formation of [La(OH)4(H2O)]⁻ from [La(OH)3(H2O)4] in aqueous solution with release of 2 H2O and one H⁺
functional: ωB97M-V/C-PCM//B3LYP-D4 with no outer waters and a literature proton hydration energy
remark: the same calculation in ωB97M-V/SMD missed its lab check
pK_a at 25 °C: 11.2

acid dissociation [CuF3(H2O)]⁻ ⇌ [CuF3(OH)]²⁻ + H⁺ in aqueous solution
functional: ωB97M-V/C-PCM//B3LYP-D4 with no outer waters and a literature proton hydration energy
remark: the same calculation in ωB97M-V/SMD missed its lab check
pK_a at 25 °C: 15.0

the aqueous equilibrium [Hg(OH)(H2O)3]⁺ ⇌ [Hg(OH)2(H2O)] + H2O + H⁺
functional: PBE0-D3(BJ)/SMD//B3LYP-D4 with 12 explicit outer waters
remark: the same calculation in ωB97M-V/SMD missed its lab check; the method's mean absolute error on like measurements is 2.2 log units
pK_a at 25 °C: 2.6

the aqueous equilibrium C4H16N3³⁺ ⇌ C4H15N3²⁺ + H⁺, ligand, in any protonation state: diethylenetriamine
functional: LC-ωPBE-D3(BJ)/SMD//B3LYP-D4 with no outer waters and a literature proton hydration energy
remark: the same calculation in ωB97M-V/SMD missed its lab check; the method's mean absolute error on like measurements is 3.8 log units
pK_a at 25 °C: 3.2

ionization of [Zn(C3H2O4)(H2O)4] in water to its conjugate base [Zn(C3H2O4)(OH)(H2O)3]⁻ and H⁺, ligand, in any protonation state: malonate
functional: PBE0-D3(BJ)/SMD//B3LYP-D4 with no outer waters and a literature proton hydration energy
remark: the same calculation in ωB97M-V/SMD missed its lab check; the method's mean absolute error on like measurements is 4.1 log units
pK_a at 25 °C: 13.6

the aqueous equilibrium [SbCl2(OH)(H2O)] ⇌ [SbCl2(OH)2]⁻ + H⁺
functional: PBE0-D3(BJ)/SMD//B3LYP-D4 with no outer waters and a literature proton hydration energy
remark: the same calculation in ωB97M-V/SMD missed its lab check; the method's mean absolute error on like measurements is 4.1 log units
pK_a at 25 °C: 3.2

the aqueous equilibrium [CrF4(H2O)2]⁻ ⇌ [CrF4(OH)(H2O)]²⁻ + H⁺
functional: ωB97M-V/C-PCM//B3LYP-D4 with no outer waters and a literature proton hydration energy
remark: the same calculation in ωB97M-V/SMD missed its lab check
pK_a at 25 °C: 14.1

reaction [Ce(HO2)(H2O)6]²⁺ ⇌ [Ce(HO2)(OH)(H2O)5]⁺ + H⁺ in aqueous solution, ligand, in any protonation state: peroxide
functional: r2SCAN-D4/SMD//B3LYP-D4 with no outer waters and a literature proton hydration energy
remark: the same calculation in ωB97M-V/SMD missed its lab check; the method's mean absolute error on like measurements is 4.0 log units; Ce's f orbital was held fixed, which can move it by several kJ/mol
pK_a at 25 °C: 10.8